Compound & Method & Remark & 0 K thermochemical limit for the reaction [eV] \\
\hline
gas-phase dissociative electron attachment e⁻ + TiCl3(OiPr) → TiCl3⁻ + OiPr & PBE0-D3(BJ)//ωB97X-D3(BJ) & not checked against measurements & 1.98 \\
reaction TaCl(NH$_{2}$)(g) + e⁻ → TaCl⁺(g) + NH$_{2}$(g) + 2e⁻ & CCSD(T)//ωB97X-D3(BJ) & not checked against measurements; a ground state's spin is unsure & 12.11 \\
gas-phase dissociative electron attachment e⁻ + Ti(OEt)3 → Ti(OEt)2⁻ + OEt & r2SCAN-D4//ωB97X-D3(BJ) & not checked against measurements; a structure keeps a stray imaginary mode & 4.19 \\
gas-phase DEA reaction WOI + e⁻ → WO + I⁻ & PBE0-D3(BJ)//ωB97X-D3(BJ) & not checked against measurements; a ground state's spin is unsure & 0.39 \\
gas-phase dissociative ionization e⁻ + SiH2(NHtBu) → SiH(NHtBu) + H⁺ + 2 e⁻ & PBE0-D3(BJ)//ωB97X-D3(BJ) & not checked against measurements & 15.84 \\
gas-phase electron-impact dissociative ionization MoOI$_{2}$ + e⁻ → O⁺ + MoI$_{2}$ + 2e⁻ & ωB97M-V//ωB97X-D3(BJ) & not checked against measurements & 20.23 \\
gas-phase dissociative electron attachment e⁻ + ZrCl2(OtBu) → ZrCl2 + OtBu⁻ & r2SCAN-D4//ωB97X-D3(BJ) & not checked against measurements & 3.54 \\
the gas-phase dissociative electron attachment e⁻ + Ta(iPr)F4 → Ta(iPr)F3 + F⁻ & B2GP-PLYP-D3(BJ)//ωB97X-D3(BJ) & not checked against measurements & 2.75 \\